Simulation summary

MnTiBa2Se6, (10-10)-oriented film, ~12 Å thick, outermost Se replaced by Te by PBEsol -> electron work function 4.13 eV
tetragonal PdIrGe (No. 129), (100)-oriented surface, slab thickness = 5.8 Å by PBEsol -> electron work function 4.97 eV
hexagonal W3Ta3Si2Ge (No. 189) by PBEsol -> ΔH_f -0.32 eV per atom
rhombohedral AlBi2LaO6 (No. 146), neutral La-on-Bi antisite (La_Bi) (site 1 of 2), 30-atom host supercell by HSE06 -> calculated largest energy gap near the Fermi level 3.735 eV, calculated HOMO-LUMO gap 3.735 eV
orthorhombic Hg3TeSe2 (No. 36) by BLYP -> calculated band-gap energy 0.00 eV
trigonal Pt2HfO6 (No. 162), (10-11)-oriented surface, slab thickness = 12.5 Å by SevenNet-0 (machine-learned potential) -> surface energy σ 0.89 J/m2
andalusite (Al2SiO5), In replacing Si (In_Si), 1-in-4 replacement by rVV10 -> calculated largest energy gap near the Fermi level 2.917 eV, calculated HOMO-LUMO gap 0.987 eV [experimental value: undoped Al2SiO5 (andalusite, Pnnm): band gap 9.2 eV (300 K, normal-incidence specular reflectance)]
rhombohedral In4Au3AgO8 (No. 166) by HSE06 -> calculated band-gap energy 1.26 eV
rhombohedral TiZr2Al4O12 (No. 148) by HSE06 -> crystallographic density D_x 4.640 g/cm³, average distance from each atom to its closest neighbor 1.892 angstrom, unit-cell parameter a 4.986 angstrom, c 26.44 angstrom, mean Ti–neighbor distance (6 nearest neighbors) 1.975 angstrom, mean Zr–neighbor distance (6 nearest neighbors) 2.093 angstrom
tetragonal AgNiPt2 (No. 123), (110)-oriented surface, slab thickness = 3.9 Å by PBEsol+DMFT -> largest lasting magnetic moment of any d shell in the paramagnetic regime 0.611 Bohr magnetons, largest unscreened (instantaneous) d-shell local moment 1.085 Bohr magnetons, quasiparticle mass enhancement 1.627
corundum-type Ga2O3, (11-20)-oriented surface, slab thickness = 7.5 Å by r2SCAN+rVV10 -> electron affinity (EA) 5.20 eV [experimental value: Ga2O3 (β): electron affinity 4 eV (bulk)]
orthorhombic ordered CdS0.5Se0.5 (No. 24) by r2SCAN -> unit-cell parameter a 6.006 angstrom, lattice constant b 6.007 angstrom, c 24.00 angstrom